Simulation summary

According to r²SCAN+rVV10, single Li atom on free-standing pristine h-BN monolayer (in its adsorbed configuration) has a Li Bader charge of 0.18 e, a μ_Li (Hirshfeld) of 0.75 μB, a total spin moment M_tot of 1 μB and a shortest Li-N distance of 2.41 Å.